baddeleyite (O$_{2}$Zr), substitutional Mn impurity at the Zr site, charge +2, spin 1/2, about C1 symmetry, nucleus: O with 1 Mn at 1.84 Å and 2 Zr at 2.11 to 2.19 Å, 1.84 Å from the atom with the most spin
functional: DD-PBE0 on HSE06 geometries
remark: the ground state is unsure; may be spin-contaminated
isotropic ¹⁷O hyperfine coupling a: 2.54 MHz
axial ¹⁷O hyperfine coupling b (A∥ = a + 2b): 13.9 MHz
quadrupole coupling eQVzz/h of ¹⁷O: -4.54 MHz
net spin on the atom (in its Voronoi cell): 0.025 electrons

monoclinic HfO$_{2}$, substitutional Zr impurity at the Hf site adjacent to a substitutional Al impurity at the Hf site, charge 0, spin 1/2, about C1 symmetry, nucleus: O with 3 Hf at 2.04 to 2.17 Å, 2.74 Å from the atom with the most spin
functional: DD-PBE0 on HSE06 geometries
remark: a lower, rearranged state exists
isotropic ¹⁷O hyperfine coupling a: -8.66 MHz
axial ¹⁷O hyperfine coupling b (A∥ = a + 2b): -7.49 MHz
quadrupole coupling eQVzz/h of ¹⁷O: 1.21 MHz
net spin on the atom (in its Voronoi cell): 0.042 electrons

sapphire (Al$_{2}$O$_{3}$), substitutional Si impurity at the Al site adjacent to a substitutional C impurity at the Al site, charge -1, spin 1/2, about C1 symmetry, nucleus: O with 1 C at 1.41 Å and 2 Al at 1.83 to 2.10 Å, 1.41 Å from the atom with the most spin
functional: DD-PBE0 on HSE06 geometries
isotropic ¹⁷O hyperfine coupling a: -19.4 MHz
axial ¹⁷O hyperfine coupling b (A∥ = a + 2b): -14.5 MHz
quadrupole coupling eQVzz/h of ¹⁷O: -8.27 MHz
net spin on the atom (in its Voronoi cell): 0.073 electrons